First-principles data

stannite ZnCu2SiTe4 / HSE06 with spin–orbit coupling / undoped carriers of each sign (600 K): 6.6e+15 per cm³ / undoped carriers of each sign (900 K): 2.1e+17 per cm³
La2MgRhO6 [P21/c] / PBEsol+U / static dielectric constant: 23.2
Zr4CO [Pnc2] / r2SCAN / resistivity at 300 K (a): 110 μΩ cm / resistivity at 300 K (b): 200 μΩ cm / resistivity at 300 K (c): 160 μΩ cm
orthorhombic erbium chromite / r2SCAN+U / rms displacement along one axis at 0 K (Er): 0.030 Å / rms displacement along one axis at 0 K (Cr): 0.034 Å / rms displacement along one axis at 0 K (O): 0.052 Å